optB88-vdW run on barium manganese arsenide (BaMn3As3) in P6_3/m, (0001) surface plane, 10.2 Å film finished: magnetic moment per atom = 0.11 μB/atom
MS-B86bl run on Na3CrO4, (100) film, about 10 Å thick (on the ordered crystal's own axes) finished: magnetic moment per atom = 0.12 μB/atom
SCAN+rVV10 run on CoNiCu in P4/nmm, (100) surface, 6.2 Å film finished: magnetic moment per atom = 0.85 μB/atom
BEEF-vdW run on intermetallic Fe8Ga(110) surface in I4/mmm, 6.0 Å film finished: magnetic moment per atom = 2.31 μB/atom
HISS run on Ca2FeO3Br in P4/nmm, sheet, 1 layer (remark: not the ground state) finished: magnetic moment per atom = 0.71 μB/atom
HISS run on intermetallic Co2Zn2Ga(100) surface in P4/mbm, 8.8 Å film finished: magnetic moment per atom = 0.54 μB/atom
HSE06 hybrid DFT run on vanadium copper oxide (VCu3O6) in Cmc2_1, (100) surface plane, 7.9 Å film finished: magnetic moment per atom = 0.20 μB/atom
HISS run on U2SbN2 in I4/mmm finished: magnetic moment per atom = 0.63 μB/atom